First-principles data

| crystal | system | functional | remark | result |
|---|---|---|---|---|
| clean Cu(111) surface | reaction Hf(OtBu)4 → C16H35HfO4* + H* (by C-H scission; Hf(OtBu)4 = tetrakis(tert-butoxo)hafnium) at a full inhibitor layer of ethanol (bound by EtOH → C2H5O* + ½ H2; 4.7 per nm²), less one molecule per cell,, lateral cell area: 1.48 nm² | r²SCAN+rVV10 | the inhibitors move aside, over an unknown barrier | Bader charge of the reacting C atom at the transition state -0.19 e; Bader charge of the reacting H atom at the transition state -0.12 e |
| the aqueous cleavage of the Al-O bond of Al(OH)2(H2O)-OAl(OH)2(H2O) (a cluster model of Al2O3) by HO2⁻ (keeping its O-O bond) | 3 further explicit waters, etchant at 1 mol/L, a path on which the metal first binds the new group | r²SCAN-D4/SMD//B3LYP-D4 | this method missed its lab check; includes the metal's uptake of water; the metal may hold too few waters; forms with a further bridge, which can be much lower, were left out | Gibbs energy of the reactant complex relative to the separated reactants (25 °C) -63.3 kJ/mol; Gibbs energy of the first intermediate relative to the separated reactants (with the bond whole and a new group other than water on the metal, 25 °C) -32.4 kJ/mol; Gibbs energy of the second intermediate relative to the separated reactants (with the bond whole and a new group other than water on the metal, 25 °C) -51.5 kJ/mol; Gibbs energy of the third transition state relative to the separated reactants (3 H transfers, 25 °C) -33.5 kJ/mol; Gibbs energy of the third intermediate relative to the separated reactants (with the bond whole and a new group other than water on the metal, 25 °C) -60.7 kJ/mol; Gibbs energy of the fourth transition state relative to the separated reactants (Al-O breaks, 25 °C) -16.8 kJ/mol |